First-principles data

- Y<sub>5</sub>Ge<sub>3</sub> [P6<sub>3</sub>/mcm], K atom occupying an Y lattice site (K<sub>Y</sub>) (8-fold site), substitution level 1/20: HISS electronic density of states near the Fermi level (within about 0.4 eV) 0.305 states/eV per atom
- WB<sub>2</sub> [R-3m], neutral B vacancy (V<sub>B</sub>), calculated in a cell of 36 atoms: r2SCAN+rVV10 electronic density of states near the Fermi level (within about 0.4 eV) 0.214 states/eV per atom
- PtPd [P-6m2], neutral Pt vacancy (V<sub>Pt</sub>), calculated in a cell of 36 atoms: HSE electronic density of states near the Fermi level (within about 0.4 eV) 1.169 states/eV per atom
- SrPd<sub>2</sub>GaSi [P4/nmm], Sb atom occupying a Si lattice site (Sb<sub>Si</sub>), substitution level 1/8: HSE electronic density of states near the Fermi level (within about 0.4 eV) 0.459 states/eV per atom
- TiSiGe [Fdd2]: GGA-PBEsol electronic density of states near the Fermi level (within about 0.4 eV) 0.370 states/eV per atom
- NbTi<sub>2</sub>Si<sub>2</sub>C<sub>5</sub> [P3m1], Sb atom occupying a Si lattice site (Sb<sub>Si</sub>) (site 1 of 2), substitution level 1/8: HSE electronic density of states near the Fermi level (within about 0.4 eV) 0.280 states/eV per atom
- Ag2MnSbSe4 [Pmn21], neutral Se vacancy (site 1 of 3), 32-atom cell: GGA-PBEsol electronic density of states near the Fermi level (within about 0.4 eV) 0.243 states/eV per atom, electron spin polarization in an energy window around E<sub>F</sub> 81.85 %, total spin magnetic moment of the cell 18 μ_B, largest local spin magnetic moment μ<sub>spin</sub> 3.952 μ_B
- Y<sub>5</sub>Ni<sub>2</sub>As [Fmmm], neutral Y vacancy (V<sub>Y</sub>) (3-fold site), calculated in a cell of 32 atoms: GGA-PBEsol electronic density of states near the Fermi level (within about 0.4 eV) 0.891 states/eV per atom